Computed values

compound, symmetry, case, measured, method, electron affinity [eV]
BaSnS2, -, "(010)-oriented film, about 12 Å thick, with Ca for the outermost Ba", -, r2SCAN+rVV10, 2.4
Bi2Te3, R-3m, "2D sheet, 1 layer", Bi2Te3 (R-3m): electron affinity 5.2 eV, r2SCAN+D3(BJ), 4.2
TiO2, Pnma, "(010) surface, 7.5 Å film", TiO2 (phase not stated): electron affinity 4.1 eV (from conduction band minimum versus vacuum), RPBE, 4.3
AlAs, -, "(110)-oriented film, about 12 Å thick, with P for the outermost As", -, LDA, 4.6